Q: What does r2SCAN with semicore states give for an O atom (bonded to 3 In and 1 Zn at 2.06 to 2.36 Å) in amorphous In-Ga-Zn oxide (In:Ga:Zn = 5:1:6) (defect-free, quenched sample 6) (remark: such values missed their lab check; a learned potential made the glass)?
A: The quadrupole coupling C_Q of ¹⁷O is 3.82 MHz.

Task: estimate the r2SCAN with semicore states result for an O atom (bonded to 3 In and 1 Zn at 1.90 to 2.47 Å) in amorphous mixed oxide of indium, gallium and zinc in the atomic proportions 1:3:2 (defect-free, melt-quenched sample 6) (remark: such values missed their lab check; a learned potential made the glass).
Answer: quadrupole coupling C_Q of ¹⁷O -2.25 MHz

Q: What does DFT (r2SCAN) give for an O atom (neighbours Ga at 1.82 Å (which has 4 O), Ga at 1.84 Å (5 O), Ga at 2.34 Å (4 O); 2.8 Å from the defect) at an O vacancy (charge 0; the missing O was bonded to 3 Ga; nearest metals Ga at 1.7 Å, Ga at 1.7 Å, Ga at 2.1 Å, Ga at 3.1 Å and Ga at 3.2 Å) in amorphous Ga2O3 (a-Ga2O3) (remark: such values missed their lab check; a learned potential made the glass; the sign means little, as η is near 1)?
A: The quadrupole coupling C_Q of ¹⁷O is 4.62 MHz and the field-gradient asymmetry η is 0.86.

Task: estimate the LAK on r2SCAN geometries result for an O atom (bonded to 3 In and 1 Zn; 2.68 Å from the defect) at interstitial H (charge -1; as H on metal; nearest metals In at 1.8 Å, Ga at 1.9 Å, In at 2.5 Å, Zn at 2.6 Å and In at 3.2 Å) in amorphous mixed oxide of indium, gallium and zinc in the atomic proportions 2:3:1 (remark: such values missed their lab check; a learned potential made the glass; usually not the lowest form at this charge).
Answer: quadrupole coupling C_Q of ¹⁷O -1.85 MHz

Task: estimate the LAK on r2SCAN geometries result for an O atom (bonded to 2 Ga and 1 Zn; 2.70 Å from the defect) at interstitial H (charge -1; as H on metal; nearest metals Ga at 1.5 Å, Zn at 2.0 Å, Ga at 3.0 Å, Ga at 3.3 Å and Ga at 3.3 Å) in amorphous gallium zinc oxide with an atomic Ga:Zn ratio of 5:1 (remark: such values missed their lab check; a learned potential made the glass; usually not the lowest form at this charge; includes a lasting rearrangement of the glass).
Answer: quadrupole coupling C_Q of ¹⁷O 5.66 MHz

Task: estimate the DFT (r2SCAN) result for an O atom (bonded to 1 In and 3 Zn; 2.62 Å from the defect) at an O vacancy (charge 0; the missing O was bonded to 1 In and 3 Zn; nearest metals Zn at 1.8 Å, Zn at 1.9 Å, In at 2.2 Å, Zn at 2.8 Å and Zn at 3.4 Å) in amorphous indium zinc oxide with an atomic In:Zn ratio of 1:3 (remark: such values missed their lab check; a learned potential made the glass).
Answer: quadrupole coupling C_Q of ¹⁷O -1.58 MHz and field-gradient asymmetry η 0.78

Q: What does LAK on r2SCAN geometries give for an O atom (bonded to 3 In and 1 Zn at 1.95 to 2.52 Å) in amorphous mixed oxide of indium, gallium and zinc in the atomic proportions 10:1:1 (defect-free, melt-quenched sample 5) (remark: such values missed their lab check; a learned potential made the glass)?
A: The quadrupole coupling C_Q of ¹⁷O is -2.72 MHz.

Task: estimate the LAK on r2SCAN geometries result for an O atom (bonded to 2 In and 2 Zn; 3.31 Å from the defect) at interstitial H (charge -1; as a hydroxyl; nearest metals Zn at 2.3 Å, In at 2.4 Å, Zn at 2.5 Å, Zn at 2.6 Å and In at 3.1 Å) in amorphous indium zinc oxide with an atomic In:Zn ratio of 1:2 (remark: such values missed their lab check; a learned potential made the glass; it may ionize in a larger cell; metals trap two of the electrons, and in HSE06 such forms are almost never as stable as charge +1; includes a lasting rearrangement of the glass).
Answer: quadrupole coupling C_Q of ¹⁷O 2.48 MHz

Q: What does LAK on r2SCAN geometries give for an O atom (bonded to 1 In, 1 Ga and 2 Zn; 3.16 Å from the defect) at an O vacancy with one H 2.1 Å away (charge -1; as H on metal; the missing O was bonded to 1 Ga and 2 Zn; the metals nearest to the vacant site are Ga at 1.5 Å, Zn at 1.6 Å, Zn at 1.9 Å, Ga at 3.3 Å and Zn at 3.4 Å) in amorphous In-Ga-Zn oxide (In:Ga:Zn = 1:1:4) (remark: such values missed their lab check; a learned potential made the glass; it may ionize in a larger cell; metals trap two of the electrons, and in HSE06 such forms are almost never as stable as charge +1)?
A: The quadrupole coupling C_Q of ¹⁷O is -2.23 MHz.

Q: What does DFT (r2SCAN) give for an O atom (bonded to 2 Ga and 1 Zn; to 1 Ga and 2 Zn without the defect; 3.74 Å from the defect) at interstitial H (charge -1; as a hydroxyl; nearest metals Zn at 2.4 Å, Ga at 2.5 Å, Ga at 2.6 Å, Zn at 2.7 Å and Ga at 3.0 Å) in amorphous gallium zinc oxide with an atomic Ga:Zn ratio of 1:1 (remark: such values missed their lab check; a learned potential made the glass; metals trap two of the electrons; includes a lasting rearrangement of the glass)?
A: The quadrupole coupling C_Q of ¹⁷O is 3.25 MHz and the field-gradient asymmetry η is 0.58.

Task: estimate the HSE06 on r2SCAN geometries result for an O atom (neighbours Ga at 1.91 Å (which has 5 O), Ga at 1.91 Å (5 O), In at 2.20 Å (5 O); 3.59 Å from the defect) at an O vacancy with one H 3.6 Å away (charge -1; as H on metal; the missing O was bonded to 2 In and 1 Ga; the metals nearest to the vacant site are Zn at 1.5 Å, In at 1.9 Å, Zn at 2.1 Å, Zn at 2.6 Å and Ga at 3.0 Å) in amorphous InGaZnO4 (cooled at 270 K/ps) (remark: such values missed their lab check; a learned potential made the glass; metals trap two of the electrons, and in HSE06 such forms are almost never as stable as charge +1; includes a lasting rearrangement of the glass).
Answer: quadrupole coupling C_Q of ¹⁷O 3.36 MHz and field-gradient asymmetry η 0.70

Task: estimate the LAK on r2SCAN geometries result for an O atom (bonded to 2 In and 2 Ga; 2.75 Å from the defect) at an O vacancy (charge 0; the missing O was bonded to 1 In and 2 Ga; nearest metals Ga at 1.5 Å, Ga at 1.8 Å, In at 2.9 Å, In at 2.9 Å and Zn at 3.2 Å) in amorphous In-Ga-Zn oxide (In:Ga:Zn = 1:2:1) (remark: such values missed their lab check; a learned potential made the glass).
Answer: quadrupole coupling C_Q of ¹⁷O -2.40 MHz

Task: estimate the HSE06 on r2SCAN geometries result for an O atom (bonded to 4 Zn; 3.99 Å from the defect) at interstitial H (charge -1; as H on metal; nearest metals Zn at 1.6 Å, Zn at 1.7 Å, Ga at 2.5 Å, Zn at 2.9 Å and Zn at 2.9 Å) in amorphous gallium zinc oxide with an atomic Ga:Zn ratio of 1:2 (remark: such values missed their lab check; a learned potential made the glass; usually not the lowest form at this charge; includes a lasting rearrangement of the glass).
Answer: quadrupole coupling C_Q of ¹⁷O 2.55 MHz

Q: What does LAK on r2SCAN geometries give for an O atom (bonded to 2 In and 1 Ga; 3.89 Å from the defect) at interstitial H (charge +1; as a hydroxyl; nearest metals Ga at 2.4 Å, Ga at 2.5 Å, Ga at 2.6 Å, Ga at 2.8 Å and Ga at 3.1 Å) in amorphous indium gallium oxide with an atomic In:Ga ratio of 1:5 (remark: such values missed their lab check; a learned potential made the glass; includes a lasting rearrangement of the glass)?
A: The quadrupole coupling C_Q of ¹⁷O is 4.75 MHz.

Task: estimate the LAK on r2SCAN geometries result for an O atom (bonded to 1 In and 2 Ga at 1.86 to 2.09 Å) in amorphous mixed oxide of indium, gallium and zinc in the atomic proportions 3:2:1 (defect-free, melt-quenched sample 5) (remark: such values missed their lab check; a learned potential made the glass).
Answer: quadrupole coupling C_Q of ¹⁷O 4.52 MHz

Q: What does r2SCAN with semicore states give for an O atom (bonded to 3 In and 1 Zn at 1.93 to 2.27 Å) in amorphous indium zinc oxide with an atomic In:Zn ratio of 2:1 (defect-free, melt-quenched sample 4) (remark: such values missed their lab check; a learned potential made the glass)?
A: The quadrupole coupling C_Q of ¹⁷O is -2.64 MHz.